First-principles data

- indium zinc oxide (amorphous, 5 In per 1 Zn), O atom (neighbours In at 2.06 Å (which has 5 O), In at 2.10 Å (5 O), In at 2.15 Å (6 O)), undefected host, quenched structure no. 3, broadening width 1 eV, energies corrected to reproduce the experimental peak in ZnO: LAK with a full core hole on r2SCAN geometries (remark: not checked against measurements; a learned potential made the glass) O K-edge σ_abs at peak 1 of 3 0.80 Mb, O K-edge absorption cross section at the 2nd of 3 peaks 0.74 Mb, O K-edge absorption cross section at the 3rd of 3 peaks 0.67 Mb